Ti3Pt (space group P6_3/mmc, no. 194) by HSE06 -> E_f -0.54 eV per atom
CaHfGeO5 (space group C2/c, no. 15) by PBEsol -> cell volume per atom 13.2 Å³/atom
Mo2RuNi (space group Pmmm, no. 47) by HSE06 -> density of states within about 0.2 eV of the Fermi energy 0.543 states/eV per atom, mean Fermi velocity ⟨v_F⟩ 5.618 10⁵ m/s
Na2SrBiF (space group P4/mmm, no. 123) by r2SCAN -> cell volume per atom 24.1 Å³/atom
In6AsP2Sb3 (space group C2/m, no. 12) by PBEsol -> E_f -0.01 eV per atom
ordered In0.5Ga0.5As0.25P0.75 (space group R3m, no. 160) by r2SCAN -> density ρ 4.676 g/cm^3, average nearest-neighbor distance 2.387 Å, a-axis lattice constant 4.040 Å, c lattice constant 40.48 Å, ⟨d_NN⟩ for P 2.241 Å, ⟨d_NN⟩ for As 2.337 Å
MnCuZn6 (space group P4/mmm, no. 123) by TASK -> density of states within about 0.2 eV of the Fermi energy 0.235 states/eV per atom, spin polarization ratio near the Fermi energy -21.34 %, max. atomic spin moment m_s 3.921 μB
ordered MoS0.75Se0.25Te (space group P3m1, no. 156), (0001) in-plane biaxial strain of +1.6%, no out-of-plane cell relaxation by rVV10 (remark: without LO-TO splitting) -> ω_max(Γ) 390 cm⁻¹